DFT results

DFT (PBEsol) gives yttrium-doped wurtzite Al$_{0.67}$Sc$_{0.33}$N (16.7% of cation sites) ((0001) film at -2% biaxial strain, one quasi-random Al24Sc16Y8N48 cell, uniform polarization reversal through the layered hexagonal structure) a spontaneous polarization (half the charge switched along c) of 101.9 μC/cm².
r2SCAN+rVV10 predicts that wurtzite ZnS with Mg on 16.7% of the cation sites (stress-free, one quasi-random Zn40Mg8S48 cell, uniform polarization reversal through the layered hexagonal structure) has a spontaneous polarization (half the charge switched along c) of 62.6 μC/cm², a mean travel of the anions relative to the cations of 1.568 Å and an effective charge of an anion over its travel of -1.98 e.
DFT (PBEsol) predicts that wurtzite ZnS with Mg on 8.33% of the cation sites (stress-free, one quasi-random Zn44Mg4S48 cell, uniform polarization reversal through the layered hexagonal structure) has a spontaneous polarization (half the charge switched along c) of 63.6 μC/cm².
DFT-LDA predicts that B and Gd co-doped wurtzite AlN (8.33% and 8.33% of cation sites, respectively) (stress-free, one quasi-random Al40B4Gd4N48 cell, uniform polarization reversal through the layered hexagonal structure) has a spontaneous polarization (half the charge switched along c) of 132.5 μC/cm².
r2SCAN meta-GGA gives wurtzite ZnO with Ga on 8.33% of the cation sites and compensating vacancies on 4.17% of the cation sites (stress-free, one quasi-random Zn42Ga4O48 cell, uniform polarization reversal through the layered hexagonal structure) a spontaneous polarization (half the charge switched along c) of 83.8 μC/cm².